DFT results

| compound | space group | case | method | result |
|---|---|---|---|---|
| LiPbI3 | P21/m | - | r²SCAN+rVV10 | formation enthalpy -0.97 eV atom⁻¹ |
| Bi₈BeIr₇O₃₂ | No. 1 | - | r²SCANh | atomic volume 12.6 Å^3/atom |
| HfZr₃C₄ | No. 221 | dilute Ca impurity | r²SCAN | E_sol(Ca) 2.20 eV; ΔH_sol(Ca) at saturation 2.66 eV; V(cell with one Ca solute) − V(pristine cell) 5.7 Å3 |
| GaHf₃N₂ | No. 194 | (10-10)-oriented surface | r²SCAN | energy of oxygen adsorption with the regularized-restored SCAN (r²SCAN) functional -2.42 eV |